First-principles data

Q: What does DFT (r2SCAN) give for Mn5FeCr6N12 (Cmmm)?
A: The bulk modulus K is 249 GPa.

Task: estimate the DFT (r2SCAN) result for Ca₃MgTi₂O₈ (P2₁/c).
Answer: bulk modulus K 96 GPa

Q: What does DFT (r2SCAN) give for Na₂Mo₃Se₄ (P1̄)?
A: The bulk modulus K is 40 GPa.

Q: What does DFT (r2SCAN) give for Ca₃Pd₂C₁₂ (P6/mmm)?
A: The D_calc is 3.77 g/cm³, the ΔE vs. competing phases is 31 meV atom⁻¹, the E_coh per atom is 6.40 eV atom⁻¹ and the DOS at the Fermi level is 0.30 per eV per atom.